Calculated properties

Li2CdSiS4 in I-4, #82 by DFT (r2SCAN) → distance to the next valence band 0.01 eV
Mg6CdZnO8 in P4/mmm, #123 by DFT (r2SCAN) → distance to the next valence band 0.35 eV
C15H14N4O in P2_1, #4 by r²SCAN+rVV10 → distance to the next valence band 0.07 eV
C9H18N2O3S in P-1, #2 by r²SCAN+rVV10 → distance to the next valence band 0.00 eV
Cs2BaCu2Cl6 in C2/m, #12 by r²SCAN+rVV10 → distance to the next valence band 0.00 eV
Li7NbN4 in P4_2/nmc, #137 by DFT (r2SCAN) → distance to the next valence band 0.17 eV
Na2Tl2PtO6 in C2/m, #12 by DFT (r2SCAN) → distance to the next valence band 0.00 eV
Cs2Rb3AuP2 in P6_3/mmc, #194 by r²SCAN+rVV10 → distance to the next valence band 0.06 eV